DFT results

Calculations on potassium bismuth niobium oxide (KBiNb₂O₇) in P1 with HSE06, of the electrons alone, at long wavelengths yield a refractive index of 1.996 and a birefringence of 0.212.
Calculations on LiAlTe2 in I-42d with r2SCAN yield an electron effective mass of 0.42 m_e.
Calculations on ThHg6 in P4/mmm with r2SCAN, from the optical spectrum yield a plasma energy of the free electrons of 5.06 eV.
Calculations on SbSeI in P3m1 with r2SCAN+rVV10 yield a static dielectric constant of 41.5.
Calculations on RbNbSe2 in P63/mmc with HSE06 yield a calculated least direct gap of 1.38 eV, a density of 5.89 g/cm³ and an energy above competing phases of 79 meV/atom.
Calculations on yttrium cadmium bromide (Y₄CdBr₁₂) in C2/m with r2SCAN+rVV10 yield a magnetic moment of 0.00 μB/atom.
With r2SCAN+rVV10, we obtain for barium lead selenide (Ba₃PbSe₄) in Pm3̄m a calculated least direct gap of 1.87 eV.
Calculations on cerium iron boride (CeFeB₄) in Cmmm with r2SCAN yield a formation energy of -0.51 eV/atom.
With r2SCAN+rVV10, we obtain for KCrMoS4 in Pm a volume of 21.6 Å³/atom.
Calculations on Ac₂CCl₂ in R3̄m with HSE06 yield a calculated least direct gap of 1.04 eV.
Calculations on potassium sodium niobium oxide (KNaNb₂O₆) in R3 with r2SCAN+rVV10 yield a lowest optical vibration at Γ of 87 cm⁻¹ and a highest vibration at Γ, with the longitudinal shift of 926 cm⁻¹.
With r2SCAN+rVV10, we obtain for Ba3PI3 in R3m a density of 4.38 g/cm³ and a cohesive energy of 3.86 eV/atom.